α-GeSe, Te_Se defect / DD-RSH-CAM / shortest Te–Ge separation, defect charge 0: 2.72 angstrom / off-centre displacement of the Te atom at charge 0: 0.11 angstrom